Simulation summary

polar Pca2₁ phase of HfO2 with 3.12 cat.% Ba and compensating vacancies on 1.56% of O sites, clamped to the polar phase's (001) plane at +2% biaxial strain, in its own lowest orientation, one quasi-random Hf31BaO63 cell by r2SCAN+rVV10 => volume per cation site 34.07 Å³, mean in-plane stress (positive if tensile) 5.3 GPa
polar orthorhombic (Pca2_1) Hf0.5Zr0.5O2, Al on 12.5% of cation sites, Ce on 6.25% of cation sites, compensating O vacancies on 3.12% of O sites, stress-free, one quasi-random Hf13Zr13Al4Ce2O62 cell, lowest unconstrained path found for polarization reversal in 32 formula units by r2SCAN+rVV10 => volume per cation site (at the transition state) 33.35 Å³, computed band gap (at the transition state) 1.73 eV
GaN in the NaCl (B1) structure containing 25% zinc and 25% titanium on the metal sites, stress-free, one quasi-random Ga24Zn12Ti12N48 cell by r2SCAN+rVV10 => volume per cation site 19.21 Å³
GaN (wurtzite), La content 8.33% of cation sites, (0001) film at +3% biaxial strain, one quasi-random Ga44La4N48 cell, uniform polarization reversal through the layered hexagonal structure by r2SCAN+rVV10 => volume per cation site (at the transition state) 23.77 Å³, c/a ratio (at the transition state) 1.466, computed band gap (at the transition state) 1.76 eV
ZrO2 in the tetragonal P42/nmc structure with Mg replacing 6.25% of the cations, charge-balanced by vacancies on 3.12% of the O sites, clamped to the polar phase's (001) plane at -2% biaxial strain, in its own lowest orientation, one quasi-random Zr30Mg2O62 cell by r2SCAN+rVV10 => volume per cation site 33.02 Å³, mean in-plane stress (positive if tensile) -3.0 GPa
polar Pca2₁ phase of HfO2 with 12.5 cat.% Gd and compensating vacancies on 3.12% of O sites, stress-free, one quasi-random Hf28Gd4O62 cell, uniform polarization reversal with the polar and spacer layers swapping roles by r2SCAN+rVV10 (remark: 4f levels left out) => volume per cation site (at the transition state) 34.12 Å³, computed band gap (at the transition state) 4.34 eV
rock salt GaN with Sc on 66.7% of the cation sites, stress-free, one quasi-random Sc32Ga16N48 cell by r2SCAN+rVV10 => volume per cation site 21.41 Å³
Zn and Si co-doped wurtzite AlN (16.7% and 16.7% of cation sites, respectively), (0001) film at +2% biaxial strain, one quasi-random Al32Zn8Si8N48 cell by r2SCAN+rVV10 => volume per cation site 21.37 Å³, c/a ratio 1.564, mean internal parameter u 0.3844, mean in-plane stress (positive if tensile) 8.5 GPa